formula, case, functional, Zr–O(leaving group) Wiberg bond index, IAO atomic charge at the Zr centre [e], IAO charge on the leaving O [e], Wiberg bond order of the Zr–F bond being formed
the first transition state in the aqueous cleavage of the Zr-O bond of Zr(OH)3-OZr(OH)3 (a cluster model of ZrO2) by HF, "4 further explicit waters, etchant at 1 mol/L, a path on which the metal first binds the new group; at this point: Zr-F forms", ωB97M-V/SMD//B3LYP-D4, 0.80, 1.76, -0.81, 0.07